At the r2SCAN+rVV10 level, adsorbed Al2Cl6 on alpha-cristobalite SiO2(101), 4.9 single SiOH/nm² (0.61 intact molecules per nm²) (remark: partly dissociated, with a bond stretched by over 18%; at best metastable, as a reacted form is lower in r2SCAN+rVV10) shows a surface distortion energy of 0.71 eV, a deformation energy of the adsorbate of 1.58 eV, an adsorbate-slab interaction energy, excluding deformation energies of -3.66 eV and an E_ads,nl (nonlocal dispersion part of the adsorption energy) of -0.43 eV.
At the r2SCAN+rVV10 level, HNMe2 adsorbed on bare Si(100), with buckled dimers (p(2×2)) (0.85 intact molecules per nm²) shows a surface distortion energy of 0.25 eV, a deformation energy of the adsorbate of 0.06 eV, an adsorbate-slab interaction energy, excluding deformation energies of -2.33 eV and an E_ads,nl (nonlocal dispersion part of the adsorption energy) of -0.27 eV.
At the r2SCAN+rVV10 level, BF3-adsorbed hydroxylated anatase TiO2 (001) surface, 4.7 terminal OH groups/nm² (0.78 intact molecules per nm²) (remark: the real surface's reconstruction is left out) shows a surface distortion energy of 0.44 eV, a deformation energy of the adsorbate of 1.31 eV, an adsorbate-slab interaction energy, excluding deformation energies of -2.75 eV, an E_ads,nl (nonlocal dispersion part of the adsorption energy) of -0.15 eV, a change in zero-point vibrational energy on adsorption of 0.02 eV and a largest harmonic wavenumber of the adsorbed species of 1197 cm⁻¹.
According to r2SCAN+rVV10, GaMe3 adsorbed on Mo(110), with half a layer of O in threefold hollows (2×1) (0.89 intact molecules per nm²) (remark: at best metastable, as a reacted form is lower in r2SCAN+rVV10) has a surface distortion energy of 0.40 eV, a deformation energy of the adsorbate of 1.03 eV, an adsorbate-slab interaction energy, excluding deformation energies of -2.35 eV and an E_ads,nl (nonlocal dispersion part of the adsorption energy) of -0.54 eV.
According to r2SCAN+rVV10, SiMe3Cl adsorbed on TiN(111), with a full layer of NH in the places of the next N (1.08 intact molecules per nm²) (remark: an idealized termination) has a surface distortion energy of 0.03 eV, a deformation energy of the adsorbate of 0.00 eV, an adsorbate-slab interaction energy, excluding deformation energies of -0.50 eV and an E_ads,nl (nonlocal dispersion part of the adsorption energy) of -0.35 eV.
At the r2SCAN+rVV10 level, Mo(NtBu)2(NMe2)2 adsorbed on hydroxylated monoclinic HfO2(-111), with 2.3 terminal OH and 2.3 bridging OH per nm² (0.57 intact molecules per nm²) shows a surface distortion energy of 1.27 eV, a deformation energy of the adsorbate of 1.97 eV, an adsorbate-slab interaction energy, excluding deformation energies of -5.35 eV and an E_ads,nl (nonlocal dispersion part of the adsorption energy) of -1.25 eV.
According to r2SCAN+rVV10, SiH3(NiPr2) on fluorinated α-Al2O3(0001) with 15.3 bridging F/nm² (0.73 intact molecules per nm²) has a surface distortion energy of 0.00 eV, a deformation energy of the adsorbate of 0.01 eV, an adsorbate-slab interaction energy, excluding deformation energies of -0.46 eV and an E_ads,nl (nonlocal dispersion part of the adsorption energy) of -0.37 eV.
At the r2SCAN+rVV10 level, CH2 adsorbed on bare W(110) (coverage 0.88 per nm², intact) shows a surface distortion energy of 0.09 eV, a deformation energy of the adsorbate of 0.60 eV, an adsorbate-slab interaction energy, excluding deformation energies of -5.71 eV, an E_ads,nl (nonlocal dispersion part of the adsorption energy) of -0.18 eV, a change in zero-point vibrational energy on adsorption of 0.13 eV and a largest harmonic wavenumber of the adsorbed species of 3072 cm⁻¹.
According to r2SCAN+rVV10, atomic H adsorbed on Ge(100)-(2×1), with one OH and one H on each dimer, and every OH on the same side of the row (surface coverage 0.78 /nm²) (remark: at best metastable, as a reacted form is lower in r2SCAN+rVV10; a bond of the surface opens) has a surface distortion energy of 1.95 eV, an adsorbate-slab interaction energy, excluding deformation energies of -3.45 eV, an E_ads,nl (nonlocal dispersion part of the adsorption energy) of -0.04 eV, a change in zero-point vibrational energy on adsorption of 0.20 eV and a largest harmonic wavenumber of the adsorbed species of 2048 cm⁻¹.
At the r2SCAN+rVV10 level, adsorbed SiCl4 on the Si0.5Ge0.5(100)-2×1 surface with singly H-terminated dimers (one H per dimer atom) (0.82 intact molecules per nm²) (remark: one random arrangement of the alloy) shows a surface distortion energy of 0.02 eV, a deformation energy of the adsorbate of 0.00 eV, an adsorbate-slab interaction energy, excluding deformation energies of -0.34 eV, an E_ads,nl (nonlocal dispersion part of the adsorption energy) of -0.29 eV, a change in zero-point vibrational energy on adsorption of 0.01 eV and a largest harmonic wavenumber of the adsorbed species of 609 cm⁻¹.
At the r2SCAN+rVV10 level, InCp adsorbed on bare β-Ga2O3(010) (coverage 0.73 per nm², intact) (remark: partly dissociated, with a bond stretched by over 18%; the surface is metastable, as it has a lower form) shows a surface distortion energy of 1.61 eV, a deformation energy of the adsorbate of 2.46 eV, an adsorbate-slab interaction energy, excluding deformation energies of -6.52 eV and an E_ads,nl (nonlocal dispersion part of the adsorption energy) of -0.49 eV.
At the r2SCAN+rVV10 level, atomic F adsorbed on GaAs(100)-(2×2), ending in As dimers with one H each (surface coverage 0.78 /nm²) (remark: a self-trapped state could be lower; the gap nearly closes, so it's sensitive to the cell and method) shows a surface distortion energy of 0.74 eV, an adsorbate-slab interaction energy, excluding deformation energies of -3.86 eV, an E_ads,nl (nonlocal dispersion part of the adsorption energy) of -0.06 eV, a change in zero-point vibrational energy on adsorption of 0.04 eV and a largest harmonic wavenumber of the adsorbed species of 501 cm⁻¹.
At the r2SCAN+rVV10 level, HCHO on Ru(0001) precovered with 0.25 ML O in hcp sites, (2×2) cell (0.99 intact molecules per nm²) shows a surface distortion energy of 0.12 eV, a deformation energy of the adsorbate of 2.00 eV, an adsorbate-slab interaction energy, excluding deformation energies of -3.51 eV, an E_ads,nl (nonlocal dispersion part of the adsorption energy) of -0.29 eV, a change in zero-point vibrational energy on adsorption of 0.09 eV and a largest harmonic wavenumber of the adsorbed species of 3082 cm⁻¹.